According to HSE06-D3(BJ), the band of the Hf-O stretch of O bonded to Hf and O (mixed with the bend of OH bonded to Hf and Si; 2 modes per cell) at the reacting site after the step O-HfCl3* + H2O2 → O-HfCl2(OOH)* + HCl (earlier: HfCl4 binds at O-H and loses Cl as HCl) on hydroxylated α-cristobalite SiO2(101) (single silanols, 4.9 OH/nm²) (simulation cell of 1.6 nm²) (remark: such values missed their lab check in r2SCAN+rVV10; the product may have lower forms; less sure, as it couples to atoms that were held) has an intensity-weighted average harmonic wavenumber of 502 cm-1.

At the PBEsol level, the band of the rock of CH2 bonded to C and Zn (mixed with the rock of CH3 bonded to C; one mode per cell) at the reacting site after the step O-H* + ZnEt2 → O-ZnEt* + C2H6 on amorphous InGaZnO4 with 6.9 OH/nm² (simulation cell of 1.2 nm²) (remark: such values missed their lab check in r2SCAN+rVV10; one small patch, and a learned potential made the glass; the product may have lower forms) shows a harmonic vibrational wavenumber ν̃ of 614 cm-1.

At the PBEsol level, the band of the C-C stretch of CH bonded to two C and Ru (mixed with the bend of CH bonded to two C and Ru; the higher in wavenumber of 2 such; 2 modes per cell) at the reacting site after the step O-H* + RuCp2 → O-Ru(C5H5)* + CpH on hydroxylated m-HfO2(-111) (2.3 terminal OH and 2.3 μ-OH per nm²) (simulation cell of 1.3 nm²) (remark: such values missed their lab check in r2SCAN+rVV10; the product may have lower forms) shows an intensity-weighted average harmonic wavenumber of 1353 cm-1.

According to r²SCAN+rVV10, the band of the symmetric Si-O stretch of O bonded to two Si (mixed with the symmetric Si-C stretch of CH3 bonded to Si; one mode per cell) at the reacting site after the step O-H* + SiMe3(NMe2) → O-SiMe3* + HNMe2 on OH-terminated Si(111) (one OH per surface Si atom) (simulation cell of 1.2 nm²) (remark: an idealized termination; the product may have lower forms) has a harmonic vibrational wavenumber ν̃ of 523 cm-1 and a harmonic freq. (deuterated, H → D) of 493 cm-1.

According to RPBE at r²SCAN's lattice, the P(N)–F(i) complex in wurtzite gallium mononitride (charge -1, Cs symmetry, local vibrational mode: the 2nd highest of 9, mostly of atoms other than the defect's F) (remark: the structure may be metastable in r2SCAN) has an ω_harm of 789 cm-1.

According to PBEsol, the band of the symmetric Hf-N stretch of N bonded to two C and Hf (mixed with the rock of CH3 bonded to N; symmetric N-C stretch of CH3 bonded to N; one mode per cell) at the reacting site after the step O-H* + Hf(NMe2)4 → O-Hf(NMe2)3* + HNMe2 on β-phase Si3N4 (0001) surface with areal densities of 6.0 OH/nm² and 6.0 NH/nm² (simulation cell of 1.5 nm²) (remark: such values missed their lab check in r2SCAN+rVV10; the product may have lower forms; less sure, as it couples to atoms that were held) has a harmonic vibrational wavenumber ν̃ of 526 cm-1.

According to PBEsol, the band of the rock of CH3 bonded to N (2 modes per cell) at the reacting site after the step NMe2* → NMe* + CH3* (earlier: NMe2 is adsorbed alone) on bare Mo(110) surface (simulation cell of 1.1 nm²) (remark: such values missed their lab check in r2SCAN+rVV10; the product may have lower forms) has an intensity-weighted average harmonic wavenumber of 1054 cm-1.